Calculated properties

r²SCAN predicts that SrLaGaSnO₆ [P2₁, monoclinic] has a magnetic moment per atom of 0.00 μB per atom.

r²SCAN gives Ta₄₈Ge₁₅Se [P1, triclinic] a magnetic moment per atom of 0.00 μB per atom.

HSE predicts that Aurivillius-phase Bi₂W₂O₉ [Pbcn, orthorhombic] has a magnetic moment per atom of 0.00 μB per atom.

r2SCAN+rVV10 gives In₂BiTe [R-3m, rhombohedral] a magnetic moment per atom of 0.00 μB per atom.

r2SCAN+U gives LiMg₄AlV₄O₁₀ [P-1, triclinic] a magnetic moment per atom of 0.00 μB per atom.

HSE gives LiCa7V4O12 [P3m1] a magnetic moment per atom of 0.04 μB per atom.

r2SCAN+rVV10 predicts that Mg₆AsPN₂ [Pmn2₁, orthorhombic] has a magnetic moment per atom of 0.00 μB per atom.

HSE predicts that LiSb₃O₈ [Immm, orthorhombic] has a magnetic moment per atom of 0.00 μB per atom.

r²SCAN gives La₂Zn₂O₂Te₂Se [I-4m2, tetragonal] a magnetic moment per atom of 0.00 μB per atom.

r²SCAN predicts that RhPtSi2 [P21/m] has a magnetic moment per atom of 0.00 μB per atom.

r²SCAN gives Ti₈C₇ [Fm-3m, cubic] a magnetic moment per atom of 0.00 μB per atom.

r²SCAN gives GaAlAs2O8 [P-1] a magnetic moment per atom of 0.00 μB per atom.

r2SCAN+rVV10 gives Tb₅Ag₂Sb [Pna2₁, orthorhombic] (remark: 4f moments left out) a magnetic moment per atom of 0.00 μB per atom.

r²SCAN predicts that Tb2Pd2Pb [P4/mbm] (remark: 4f moments left out) has a magnetic moment per atom of 0.00 μB per atom.

r²SCAN gives PoO₂ [Pbca, orthorhombic] a magnetic moment per atom of 0.00 μB per atom.

r²SCAN gives Ba3Sc2O5I2 [I4/mmm] a magnetic moment per atom of 0.00 μB per atom.

r²SCAN gives ordered AlSb₀.₅P₀.₅ [I-42d, tetragonal] a magnetic moment per atom of 0.00 μB per atom.

r²SCAN gives Mg₂Zr₆N₉ [Cmcm, orthorhombic] a magnetic moment per atom of 0.00 μB per atom.

r²SCAN predicts that HfTa₂O₇ [C2/c, monoclinic] has a magnetic moment per atom of 0.00 μB per atom.

HSE gives Ti₈Ge₁₆O₄₇Se [P1, triclinic] a magnetic moment per atom of 0.00 μB per atom.

r²SCAN predicts that Cu6MnSb6SiF42 [R-3] (remark: the magnetic order is undecided) has a magnetic moment per atom of 0.09 μB per atom.

PBE0 predicts that ordered Na₀.₅Li₀.₅CaLuSiO₄F₂ [Fdd2, orthorhombic] has a magnetic moment per atom of 0.00 μB per atom.

GGA-PBEsol predicts that LaHf₂N₃ [P-3m1, trigonal] has a magnetic moment per atom of 0.00 μB per atom.

r2SCANh gives Mg₂₃AuW₇ReO₄₈ [P1, triclinic] a magnetic moment per atom of 0.00 μB per atom.